First-principles data

| compound | case | theory | remark | result |
|---|---|---|---|---|
| a bilayer of SnSSe (S-Sn-Se from the bottom) on GaSe sliding from AbbA BaC to AbbA CbA stacking | sites lettered from the bottom, anions in capitals, strained to a common lattice | r2SCAN+rVV10 | not checked against measurements | lattice parameter a 3.744 Å; ε_biax(GaSe layer) -0.19 %; biaxial lattice strain of the SnSSe layer (S-Sn-Se upward from the bottom) 0.21 %; magnitude of ΔV across a lone SnSSe layer on this lattice 0.302 V; change in the electrostatic potential step (top vacuum minus bottom vacuum) -2.9 mV; switchable 2D polarization (half the absolute change in out-of-plane dipole moment per unit area) 0.013 pC/m |
| amorphous In-Ga-Zn-O (In:Ga:Zn = 2:3:1) | In atom (neighbours O at 2.07, 2.08, 2.09, 2.24, 2.25 and 2.41 Å; nearest metal Ga at 3.09 Å; 7.07 Å from the defect) at an O vacancy holding one H (charge 0; as H on metal; the missing O was bonded to 1 In and 2 Ga; nearest metals Ga at 1.7 Å, In at 2.2 Å, Ga at 2.4 Å, Ga at 3.4 Å and Ga at 3.8 Å) | DFT-r2SCAN | not checked against measurements; a learned potential made the glass; this method's Ga and In couplings were 30 to 70% too small in two measured radicals; the isotropic part lacks core polarization; this form is never the stable one in HSE06 | isotropic hyperfine constant A_iso of ¹¹⁵In 72.8 MHz; principal hyperfine parameter A_ii of ¹¹⁵In (smallest in magnitude) 68.3 MHz; principal value of A(¹¹⁵In) with the second-largest magnitude 69.4 MHz; largest-magnitude principal value of the ¹¹⁵In hyperfine tensor 80.6 MHz |
| amorphous Al3O3N | reaction Al-O + NH3 → Al-NH2 + H-O of one molecule with one Al-O bond, at one 1.98 Å bond picked for a low transition state, with the attacked Al bonded to 4 O and 1 N, and the leaving O to 3 Al at angles of 89° and 138° to the bond | r2SCAN+rVV10 | a learned potential made the glass; other bonds change too; rough, as the saddle's unstable mode wasn't resolved; the attacked bond doesn't fully break; a higher saddle may lie on the way | ZPE(TS) − ZPE(free gas) − ZPE(empty glass) 0.07 eV |
| 2D Ga2Te3 monolayer of the α-In2Se3 structure type | in a form with both metals fourfold, on the polar form's lattice | DFT-r2SCAN | not checked against measurements; the gap closes away from the polar form, so it's sensitive to the k-mesh; the polar form is unstable | relative energy (polar phase set to zero) -133.99 meV per 5-atom cell |
| Si impurity at the Σ9 (114)[1-10] symmetric tilt grain boundary in face-centered cubic Cu | one solute atom per 1.08 nm² | RPBE | only its sign in r2SCAN was checked against measurements | Rice-Wang change in work of separation per solute atom, solute left in its as-cleaved position (negative if embrittling) -0.07 eV |
| hydroxyl-covered anatase TiO2(001) with a terminal OH density of 4.7 × 10¹⁴ cm⁻² | O atom (in ClMoO2; bonded to Mo; accepting an H bond from O) of the adsorbed product of the step O-H* + MoO2Cl2 → O-MoO2Cl* + HCl, coverage 0.78 per nm² | PBEsol ΔSCF on r2SCAN+rVV10 geometries | its lab check passed, but had no case like this; the real surface's full reconstruction is left out; the product may have lower forms | ΔBE(O 1s) vs. the substrate peak 1.05 eV |
| zinc-blende SiGe | Sn_{Ge}-F_{i}, an ordered alloy, charge -1, C3v symmetry, local vibrational mode: the highest of 3, mainly a stretch of Si-F | DFT-r2SCAN | may depend on the cell's size and k-points | vibrational frequency in the harmonic approximation 442 cm^-1; ω_harm (²⁸Si → ³⁰Si at one Si 1.80 Å from defect F) 438 cm^-1 |
| ZnO (zinc oxide) | Pt_{Zn}, net spin 2 μB at charge +2 and 1 μB at charge +1 | HSE06 + one-dimensional multiphonon theory | the spin is unsure; the carrier changes its orbital on the way; such values missed their lab check badly, and real capture can be far faster | hole capture cross-section σ_p at 300 K via direct multiphonon emission, defect charge q = +1 before capture 2.3e-17 cm²; hole capture cross-section σ_p at 150 K via direct multiphonon emission, defect charge q = +1 before capture 3.9e-18 cm²; hole capture cross-section σ_p at 450 K via direct multiphonon emission, defect charge q = +1 before capture 4.8e-17 cm²; hole trapping coefficient at 300 K via direct multiphonon emission, trap charge state +1 prior to capture 2.1e-10 cm³/s; E_a(σ_p) near 300 K, q = +1 before capture 0.05 eV |